Simulation summary

- amorphous SiO$_{2}$ with 4.1×10¹⁴ OH/cm², bis(N,N'-diisopropylacetamidinato)cobalt adsorbed on a full inhibitor layer of (dimethylamino)trimethylsilane (bound by SiMe3(NMe2) + H* → SiC3H9* + C2H7N; 2.8 per nm²), less one molecule per cell,, cell footprint 1.45 nm²: transition-state theory on r2SCAN+rVV10 (remark: not checked against measurements; one patch of a glass that a learned potential made; the slab has a lower form; with estimated vibrations) lg(k$_{des}$/s⁻¹), molecular desorption, T = 150 °C 11.5
- bare TiN(100) slab, GaCl3 adsorbed on a full inhibitor layer of butanethiol (bound by BuSH → C4H9S* + ½ H2; 5.6 per nm²), cell footprint 1.78 nm²: transition-state theory on optB88-vdW//r2SCAN+rVV10 (remark: not checked against measurements; the reference layer relaxed to a lower form; with estimated vibrations) lg(k$_{des}$/s⁻¹), molecular desorption, T = 150 °C 11.9, lg(k$_{des}$/s⁻¹), molecular desorption, T = 250 °C 12.7
- clean copper (111) surface, hydridodimethylaluminium adsorbed on a full inhibitor layer of butanethiol (bound by BuSH → C4H9S* + ½ H2; 6.1 per nm²), cell footprint 1.48 nm²: transition-state theory on optB88-vdW//r2SCAN+rVV10 (remark: not checked against measurements; with estimated vibrations) lg(k$_{des}$/s⁻¹), molecular desorption, T = 150 °C 12.1, lg(k$_{des}$/s⁻¹), molecular desorption, T = 250 °C 12.8
- bare W(110), tris(tert-butoxy)(hydroxy)silane adsorbed on a full inhibitor layer of (dimethylamino)trimethylsilane (bound by SiMe3(NMe2) → SiC5H14N* + ½ H2; 2.0 per nm²), 1.48 nm² cell: transition-state theory on rev-vdW-DF2//r2SCAN+rVV10 (remark: not checked against measurements; with estimated vibrations) lg(k$_{des}$/s⁻¹), molecular desorption, T = 150 °C 11.7